Calculated properties

## strontium magnesium oxide (Sr5MgO6) in C2/m, biaxially strained by +2% in the (100) plane
PBEsol results
ΔE vs. the undeformed cell: 7.272 meV atom⁻¹
mean in-plane normal stress in the tension-positive convention: 3.635 GPa

## SnSi3 in Pmma, -3% uniaxial strain along [001], other dimensions held
GFN1-xTB (tight binding) results
ΔE vs. the undeformed cell: 7.590 meV atom⁻¹
uniaxial stress (tension positive): -3.435 GPa